CH3C(CH3)NH on Rh(111); detailed balance with unit sticking on rev-vdW-DF2 (remark: this method missed its lab check on binding energies); log10 of the desorption rate constant in s⁻¹ (200 °C): 1.7; log10 of the desorption rate constant in s⁻¹ (300 °C): 4.6; log10 of the desorption rate constant in s⁻¹ (400 °C): 6.6
Co(EtCp)2 adsorbed on Si-terminated CoSi2(111); detailed balance with unit sticking on optB88-vdW//rev-vdW-DF2 (remark: the same calculation in rev-vdW-DF2 missed its lab check on binding energies); log10 of the desorption rate constant in s⁻¹ (200 °C): -0.1; log10 of the desorption rate constant in s⁻¹ (300 °C): 3.3; log10 of the desorption rate constant in s⁻¹ (400 °C): 5.6